Simulation summary

Crystal & Space group & Method & Result \\
\hline
Ba$_2$YInS$_5$ & Cmc2$_1$, No. 36 & r²SCAN+rVV10 & one-dimensional r.m.s. amplitude of vibration of barium atoms at 298 K 0.101 Å; one-dimensional r.m.s. amplitude of vibration of yttrium atoms at 298 K 0.093 Å; one-dimensional r.m.s. amplitude of vibration of indium atoms at 298 K 0.112 Å; one-dimensional r.m.s. amplitude of vibration of sulfur atoms at 298 K 0.102 Å \\
Y$_3$AlO$_6$ & Cmc2$_1$, No. 36 & hybrid DFT (HSE06) & electronic part of the relative permittivity (ε$_{el}$) 3.52; refractive index 1.88; refractive index anisotropy (Δn) 0.020; R (below E$_g$) 0.093; electronic polarizability α$_e$ 14.2 Å³ per formula unit \\